First-principles data

* VTiNbO6 (Cm), -3% biaxial strain in the (001) plane: PBE net moment 0.2 μB/atom
* Fe-Co compound FeCo₅ (#10), strained +2.4% in shear between [010] and [001]: PBEsol calculated band gap 0.0 eV
* Hf₂ZrTiO₈ (hafnium zirconium titanium oxide) (#121), +0.8% strain applied along the [100] axis: GLLB-SC (remark: doubtful) hole mass (harmonic mean over directions) 2.139 m_e
* LaNi₂P₂ (lanthanum nickel phosphide) (#139): r²SCAN (remark: doubtful: it includes the strain energy of another functional's geometry) energy of formation -1.0 eV/atom
* In2GaN2As (P3m1): PET-OMat-S (machine-learned potential) bulk modulus 87 GPa
* CdI2-type silicon(IV) sulfide (#164): PBE+D3 calculated smallest direct gap 1.949 eV
* Y2Sc3N5 (R-3m), +1% biaxial strain in the (0001) plane, other dimensions held: PET-OMat-S+D3(BJ) (machine-learned potential) energy relative to the unstrained cell 3.431 meV/atom, mean in-plane stress, positive in tension 4.347 GPa
* HfZrN₂F₂ (#115), +2% strain applied along the [110] axis: GW (G₀W₀@PBE) calculated smallest direct gap 4.829 eV
* CdHgSeTe (P3m1): r²SCAN volume 32 Å³/atom
* SrAgMnF₆ (strontium silver manganese fluoride) (#15): PBE+U net moment 0.4 μB/atom
* AgCuHg (Imma): MACE-MPA-0 (machine-learned potential) (remark: without LO-TO splitting) top optical phonon 225 cm-1
* Ge2BiSbTe5 (R3m): MACE-MPA-0 (machine-learned potential) (remark: doubtful: it includes the strain energy of another functional's geometry) energy of formation -0.2 eV/atom